First-principles data

Within HSE, the Cl_O–Y_Zr pair in baddeleyite (ZrO2) (charge +1, spin 1/2, on the O site with 3 Zr at a mean 2.09 Å, about C1 symmetry, nucleus: Zr with 6 O at 2.04 to 2.23 Å and 1 Cl at 2.57 Å, 4.92 Å from the atom with the most spin) (remark: this charge is never the stable one; the isotropic part is numerically unsure by about 3 MHz; the isotropic part lacks core polarization) is found to have a smallest-magnitude principal value of the ⁹¹Zr hyperfine tensor of -6.16 MHz, an intermediate-magnitude principal value of the ⁹¹Zr hyperfine tensor of -6.55 MHz and a zirconium-91 principal hyperfine coupling (largest in magnitude) of -16.7 MHz.